DFT results

[optB88-vdW//r2SCAN+rVV10] methylated amorphous SiO2 (a model of SiOCH), with 2.8 Si-CH3 and 1.4 OH per nm², reaction O-H* + SiH2(NEt2)2 → O-SiH2(NEt2)* + HNEt2 (SiH2(NEt2)2 = bis(diethylamino)silane), 1.45 nm² cell (remark: not checked against measurements; one patch of a glass that a learned potential made; the slab may have a lower form): reaction energy to the adsorbed products, relative to the separated reactants = -1.46 eV, overall reaction energy, separated reactants to separated products = -1.03 eV, product desorption energy = 0.43 eV
[rev-vdW-DF2//r2SCAN+rVV10] Cu2O(100) surface bearing 5.6 bridging OH groups per nm², representing the native oxide of copper, reaction O-H* + Ru(tmm)(CO)3 → O-Ru(CO)3(tmm·H)* (Ru(tmm)(CO)3 = tricarbonyl(trimethylenemethane)ruthenium), lateral cell area: 1.43 nm² (remark: not checked against measurements): reaction energy to the adsorbed products, relative to the separated reactants = -0.14 eV
[optB88-vdW//r2SCAN+rVV10] amorphous Si3N4 with surface densities of 4.3 NH2 and 4.3 NH per nm², reaction [C5HF6O2]* + RuO4 → [C5HF6O2]O2RuO2* at a full inhibitor layer of hexafluoroacetylacetone (enol) (bound by Hhfac + NH2* → C5HO2F6* + NH3; 1.7 per nm²), lateral cell area: 1.16 nm² (remark: not checked against measurements; its edge-sharing tetrahedra may be unusually reactive; its electronic state is in doubt; one patch of a glass that a learned potential made; the slab has a lower form): reaction energy to the adsorbed products, relative to the separated reactants = -0.91 eV
[optB88-vdW//rev-vdW-DF2] NiF2_ad → NiF_ad + F_ad on δ-Ni2Si (100) (Ni-terminated, axes b < a < c) (remark: this method puts whole depositions too far uphill; a pose with a barely broken bond is lower): reaction energy E_rxn, non-interacting separate adsorbates = -0.64 eV
[r2SCAN+rVV10//rev-vdW-DF2] CH2NH2(a) → CH2NH(a) + H(a) on Al3Sc(111)-Al/Sc (remark: not checked against measurements): reaction energy E_rxn, non-interacting separate adsorbates = -0.65 eV
[r2SCAN+rVV10//rev-vdW-DF2] BI2(ads) → BI(ads) + I(ads) on the Cu(111) surface (remark: not checked against measurements): reaction energy E_rxn, non-interacting separate adsorbates = -0.71 eV
[RPBE//rev-vdW-DF2] reaction Cu(hfac)(vtms)* → Cu(CF3C(O)CC(CF3)O)(vtms)* + H* on Al-terminated θ-CuAl2(001), hfac: hexafluoroacetylacetonate, vtms: vinyltrimethylsilane, SiC5H12 (remark: this method puts whole depositions too far uphill): reaction energy E_rxn, non-interacting separate adsorbates = 0.61 eV
[RPBE//rev-vdW-DF2] reaction AlH2(acac)* → AlH2* + acac* on Al-terminated RuAl(100), acac: acetylacetonate (remark: this method puts whole depositions too far uphill): reaction energy E_rxn, non-interacting separate adsorbates = 0.77 eV
[r2SCAN+rVV10//rev-vdW-DF2] conversion of surface-bound cyclo[C(CHCH)CCHCHCH] to cyclo[C(CCH)CCHCHCH] by O adatoms, with OH* as co-product, on Rh(211) (remark: not checked against measurements; the slab's lower magnetic state isn't used): reaction energy E_rxn, non-interacting separate adsorbates = -0.45 eV
[rev-vdW-DF2] the reaction Si2H6* → SiH3SiH2* + H* on Si-terminated C54-TiSi2(111) precovered with 3.7 N(CH3)2 per nm², 1.36 nm² cell (remark: not checked against measurements; an adsorbed state may be short-lived; it may split as it lands): reaction energy E_rxn, non-interacting separate adsorbates = -0.35 eV
[r2SCAN+rVV10] bare Ru(0001), reaction Ru(dmbd)(CO)3 → Ru(dmbd)(CO)2* + CO* (Ru(dmbd)(CO)3 = tricarbonyl(2,3-dimethylbutadiene)ruthenium) at a full inhibitor layer of butanal (bound by butanal → C4H7O* + ½ H2; 3.8 per nm²), less one molecule per cell,, 1.57 nm² cell (remark: not checked against measurements; the inhibitors move aside, over an unknown barrier): reaction energy to the adsorbed products, relative to the separated reactants = -3.13 eV
[r2SCAN+rVV10//rev-vdW-DF2] the reaction CCHCHCO* + O* → CCCHCO* + OH* on Mo(110) (remark: not checked against measurements): reaction energy E_rxn, non-interacting separate adsorbates = 1.18 eV